Computed values

Compound, Case, Functional, Remark, Result
"indium zinc oxide (amorphous, 1 In per 2 Zn)", "Zn atom (bonded to 4 O; 2.46 Å from the defect) at an O vacancy holding two H (charge 0; as two H on metals; the missing O was bonded to 2 In and 1 Zn; nearest metals Zn at 1.8 Å, In at 1.9 Å, In at 2.4 Å, In at 3.1 Å and Zn at 3.6 Å)", LAK on r2SCAN geometries, such values missed their lab check; a learned potential made the glass, electric quadrupole interaction constant C_Q(⁶⁷Zn) -18.8 MHz
"indium zinc oxide (amorphous, 1 In per 1 Zn)", "Zn atom (bonded to 4 O; 3.70 Å from the defect) at interstitial H (charge -1; as H on metal; nearest metals Zn at 1.6 Å, Zn at 1.7 Å, In at 3.3 Å, Zn at 3.5 Å and In at 3.6 Å)", HSE06 on r2SCAN geometries, such values missed their lab check; a learned potential made the glass; usually not the lowest form at this charge, electric quadrupole interaction constant C_Q(⁶⁷Zn) -26.6 MHz
"gallium zinc oxide (amorphous, 1 Ga per 1 Zn)", "Zn atom (neighbours O at 1.87, 1.95, 1.97 and 2.45 Å; nearest metal Zn at 2.74 Å; 2.5 Å from the defect) at an O vacancy (charge +2; the missing O was bonded to 4 Zn; nearest metals Zn at 2.3 Å, Zn at 2.5 Å, Zn at 2.7 Å, Zn at 2.7 Å and Ga at 3.3 Å)", LAK on r2SCAN geometries, such values missed their lab check; a learned potential made the glass, electric quadrupole interaction constant C_Q(⁶⁷Zn) 46.4 MHz; electric-field-gradient (EFG) asymmetry η 0.51
a-In–Ga–Zn–O with cation ratio In:Ga:Zn = 2:1:3, "Zn atom (neighbours O at 1.94, 1.98 and 2.01 Å; H at 1.67 Å; nearest metal Zn at 2.79 Å; 1.67 Å from the defect) at an O vacancy holding one H (charge +1; as H on metal; the missing O was bonded to 1 In and 2 Zn; nearest metals Zn at 1.8 Å, In at 2.0 Å, Zn at 2.6 Å, Zn at 3.4 Å and Zn at 3.4 Å)", LAK on r2SCAN geometries, such values missed their lab check; a learned potential made the glass, electric quadrupole interaction constant C_Q(⁶⁷Zn) 25.1 MHz; electric-field-gradient (EFG) asymmetry η 0.15
"gallium zinc oxide (amorphous, 1 Ga per 5 Zn)", "Zn atom (bonded to 4 O; 3.59 Å from the defect) at an O vacancy holding one H (charge +1; as H on metal; the missing O was bonded to 1 Ga and 2 Zn; nearest metals Ga at 1.7 Å, Zn at 1.9 Å, Zn at 2.1 Å, Ga at 3.2 Å and Zn at 3.2 Å)", DFT (r2SCAN), such values missed their lab check; a learned potential made the glass, electric quadrupole interaction constant C_Q(⁶⁷Zn) 32.4 MHz; electric-field-gradient (EFG) asymmetry η 0.27
"indium zinc oxide (amorphous, 1 In per 5 Zn)", "Zn atom (bonded to 4 O; 3.73 Å from the defect) at an O vacancy holding two H (charge +2; as one H on metal and a hydroxyl; the missing O was bonded to 2 In and 2 Zn; nearest metals Zn at 1.9 Å, Zn at 1.9 Å, In at 2.6 Å, In at 2.9 Å and Zn at 3.3 Å)", HSE06 on r2SCAN geometries, such values missed their lab check; a learned potential made the glass, electric quadrupole interaction constant C_Q(⁶⁷Zn) 37.7 MHz
"gallium zinc oxide (amorphous, 1 Ga per 2 Zn)", "Zn atom (bonded to 3 O; to 4 O without the defect; 1.89 Å from the defect) at an O vacancy holding one H (charge -1; as H on metal; the missing O was bonded to 1 Ga and 3 Zn; nearest metals Zn at 1.8 Å, Zn at 1.9 Å, Zn at 1.9 Å, Ga at 2.3 Å and Zn at 3.2 Å)", DFT (r2SCAN), "such values missed their lab check; a learned potential made the glass; metals trap two of the electrons, and in HSE06 such forms are almost never as stable as charge +1", electric quadrupole interaction constant C_Q(⁶⁷Zn) 14.9 MHz; electric-field-gradient (EFG) asymmetry η 0.49
amorphous In-Ga-Zn oxide (In:Ga:Zn = 1:2:1), "Zn atom (neighbours O at 1.92, 1.93 and 2.06 Å; H at 1.65 Å; nearest metal Zn at 2.92 Å; 1.65 Å from the defect) at interstitial H (charge -1; as H on metal; nearest metals Zn at 1.6 Å, Ga at 1.8 Å, Ga at 2.6 Å, Ga at 3.2 Å and In at 3.2 Å)", LAK on r2SCAN geometries, such values missed their lab check; a learned potential made the glass; usually not the lowest form at this charge; includes a lasting rearrangement of the glass, electric quadrupole interaction constant C_Q(⁶⁷Zn) 28.5 MHz; electric-field-gradient (EFG) asymmetry η 0.59
"indium zinc oxide (amorphous, 1 In per 3 Zn)", "Zn atom (bonded to 4 O; to 5 O without the defect; 2.66 Å from the defect) at interstitial H (charge +1; as a hydroxyl; nearest metals Zn at 2.4 Å, Zn at 2.5 Å, Zn at 2.7 Å, In at 2.8 Å and Zn at 3.0 Å)", HSE06 on r2SCAN geometries, such values missed their lab check; a learned potential made the glass, electric quadrupole interaction constant C_Q(⁶⁷Zn) 30.2 MHz
amorphous In-Ga-Zn oxide (In:Ga:Zn = 2:1:2), "Zn atom (bonded to 4 O; 2.61 Å from the defect) at an O vacancy (charge 0; the missing O was bonded to 1 In, 1 Ga and 1 Zn; nearest metals Ga at 1.7 Å, Zn at 1.8 Å, Zn at 2.6 Å, In at 2.9 Å and Ga at 3.7 Å)", HSE06 on r2SCAN geometries, such values missed their lab check; a learned potential made the glass, electric quadrupole interaction constant C_Q(⁶⁷Zn) 21.4 MHz
"indium zinc oxide (amorphous, 2 In per 1 Zn)", "Zn atom (bonded to 4 O at 1.87 to 2.14 Å), defect-free, quenched sample 3", DFT (r2SCAN), such values missed their lab check; a learned potential made the glass, electric quadrupole interaction constant C_Q(⁶⁷Zn) 28.1 MHz; electric-field-gradient (EFG) asymmetry η 0.13
amorphous In-Ga-Zn oxide (In:Ga:Zn = 1:3:6), "Zn atom (bonded to 4 O; 3.22 Å from the defect) at interstitial H (charge +1; as a hydroxyl; nearest metals Zn at 2.4 Å, Zn at 2.4 Å, Zn at 2.5 Å, In at 2.8 Å and Ga at 2.8 Å)", LAK on r2SCAN geometries, such values missed their lab check; a learned potential made the glass; includes a lasting rearrangement of the glass, electric quadrupole interaction constant C_Q(⁶⁷Zn) -22.5 MHz